Simulation summary

| compound | case | functional | remark | result |
|---|---|---|---|---|
| Si(100)-(2×1), with one Cl on each dimer atom | etch step (*Ge)SiCl3 + Cl(g) → *Ge• + SiCl4(g) (Cl• breaking the last Si-Ge back bond, from the Si side; once the site has reacted with 2 Cl2; Ge in place of three of the site's Si neighbours), 1.18 nm² cell | transition-state theory on r2SCAN+rVV10 | this method missed its lab check on barriers; a lower path may exist; includes the strain of a crowded layer; semilocal DFT tends to lower or remove radicals' barriers; without the halogen atom's spin-orbit coupling | log10 of the reaction rate per free site (s⁻¹) from the gas at 1 Torr and 25 °C 3.2; log10 of the reaction rate per free site (s⁻¹) from the gas at 1 Torr and 250 °C 3.9; log10 of the reaction rate per free site (s⁻¹) from the gas at 1 Torr and 600 °C 4.3 |
| α-cristobalite SiO2(101) with 2.4 OSiMe3 and 2.4 OH per nm² | etch step (*O)Si(CH3)3 + HBr(g) → (*O)SiBr(CH3)2 + CH4(g) (HBr replacing CH3), 1.63 nm² cell | transition-state theory on RPBE//r2SCAN+rVV10 | r2SCAN+rVV10 missed its lab check on barriers | log10 of the reaction rate per free site (s⁻¹) from the gas at 1 Torr and 25 °C -23.3; log10 of the reaction rate per free site (s⁻¹) from the gas at 1 Torr and 250 °C -12.3; log10 of the reaction rate per free site (s⁻¹) from the gas at 1 Torr and 600 °C -6.3 |
| hydrogen-passivated germanium (110) surface | reaction SnH4(g) + H* → SnH3* + H2(g) (exchange with a surface group; the two bonds swap partners) at a surface Ge atom, 1.36 nm² cell | transition-state theory on r2SCAN+rVV10 | not checked against measurements | log10 of the reaction rate per free site in s⁻¹ from the gas at 1 Torr and 300 °C -10.6; log10 of the reaction rate per free site in s⁻¹ from the gas at 1 Torr and 400 °C -8.5; log10 of the reaction rate per free site in s⁻¹ from the gas at 1 Torr and 500 °C -7.0; log10 of the surface reaction rate constant in s⁻¹, starting from the adsorbed state, at 300 °C -2.4 |
| clean Si(001)-(2×1) | reaction Si3H8(g) → SiH(SiH3)2* + H* (dissociative adsorption; SiH(SiH3)2 goes to the Ge atom and H to the Si atom) at the two atoms of one dimer (bare Si and bare Ge), 2.36 nm² cell | transition-state theory on HSE06-D3(BJ)//r2SCAN+rVV10 | r2SCAN+rVV10 missed its lab check on barriers | log10 of the reaction rate per free site in s⁻¹ from the gas at 1 Torr and 600 °C 3.8; log10 of the reaction rate per free site in s⁻¹ from the gas at 1 Torr and 800 °C 3.1; log10 of the reaction rate per free site in s⁻¹ from the gas at 1 Torr and 1000 °C 2.7; log10 of the surface reaction rate constant in s⁻¹, starting from the adsorbed state, at 400 °C 9.1; log10 of the surface reaction rate constant in s⁻¹, starting from the adsorbed state, at 600 °C 9.7; log10 of the surface reaction rate constant in s⁻¹, starting from the adsorbed state, at 800 °C 10.0 |
| NH2/NH-terminated β-Si3N4(0001) (6.0 and 6.0 nm⁻², respectively) | etch step (*N)2(*NH)Si(NH2) + HF(g) → (*N)(*NH)SiF(NH2) + *NH (HF breaking the Si-N back bond (to *N), with a neighbouring group of the surface as the proton's relay), 1.50 nm² cell | transition-state theory on r2SCAN+rVV10 | this method missed its lab check on barriers | log10 of the reaction rate per free site (s⁻¹) from the gas at 1 Torr and 250 °C -9.9; log10 of the reaction rate per free site (s⁻¹) from the gas at 1 Torr and 600 °C -5.0; log10 of the surface reaction rate constant in s⁻¹ at 25 °C, from the adsorbed state -21.4; log10 of the surface reaction rate constant in s⁻¹ at 250 °C, from the adsorbed state -6.9; log10 of the surface reaction rate constant in s⁻¹ at 600 °C, from the adsorbed state 0.8 |